OH-terminated α-cristobalite SiO2(101) bearing 4.9 single Si–OH groups per square nanometer, Sb atom (in C4H11N2Sb; bonded to 2 N, and to O of the surface) of the adsorbed product of the step O-Sb(NMe2)2* + H → O-Sb(NMe2)(NMeCH2)* + H2 (earlier: Sb(NMe2)3 binds at O-H and loses NMe2 as HNMe2), surface coverage 0.61 nm⁻²
functional: r2SCAN on r2SCAN+rVV10 geometries
remark: the product may have lower forms; less sure, as electrons probably drifted into a level that the hole pulls down
Bader charge of Sb (with the core hole, counting its charge): 1.91 e
local spin moment of Sb (with the core hole): 0.14 μB
adsorbate's gain of Bader electrons with the core hole (which overstates the charge transfer): 0.19